First-principles data

[PBE+D3(BJ)] Bi4Te3S3, sheet: ionization energy = 5.55 eV
[PBE] zircon-type ScPO4 (I41/amd), (110) surface, 4.7 Å film: EA = 3.80 eV
[PBE] Al6CuPt2 (I4/mmm): a = 4.160 Å, unit-cell parameter c = 17.77 Å, D_calc = 6.649 g/cc, average nearest-neighbour interatomic distance = 2.543 Å, shortest interatomic contact = 2.522 Å
[SevenNet-0 (machine-learned potential)] Ni3Pd3FeMn (P-4m2), neutral vacancy on the nickel sublattice (next to 4 Fe, 4 Ni and 4 Pd), 32-atom cell, chemical potentials of the pure elements: E_form = 0.99 eV